Computed values

| Formula | Space group | System | Functional | Result |
|---|---|---|---|---|
| cubic PtHfSi | F-43m | +2% uniaxial strain along [001], other dimensions held | DFT-PBEsol | energy relative to the unstrained cell 4.835 meV/atom; uniaxial stress, positive in tension 4.637 GPa |
| chalcopyrite AgAlS2 | I-42d | -1% uniaxial strain along [001] | DFT-PBEsol | energy relative to the unstrained cell 0.231 meV/atom; uniaxial stress, positive in tension -0.354 GPa |
| In2Al5P3As4 | R3m | -4.5% uniaxial strain along [0001], other dimensions held | GFN1-xTB (tight binding) | energy relative to the unstrained cell 17.22 meV/atom; uniaxial stress, positive in tension -5.414 GPa |
| tetragonal ordered AlP$_{0.75}$As$_{0.25}$ | P-4m2 | +1% biaxial strain in the (001) plane | MACE-MPA-0 (machine-learned potential) | energy relative to the unstrained cell 1.498 meV/atom; mean in-plane stress, positive in tension 1.121 GPa |